First-principles data

tetragonal Ba5Se4Te (I4/m) by hybrid DFT (HSE06) (remark: without LO-TO splitting) -> top optical phonon 131 cm⁻¹